Simulation summary

crystal	space group	system	method	remark	magnetic moment [μB/atom]
FeRu$_3$	Pm$\bar{3}$m	-	DFT-r2SCAN	doubtful	0.24
NbN	-	(11-20) film, about 7 Å thick, with V for the outermost Nb	optB86b-vdW	-	0.29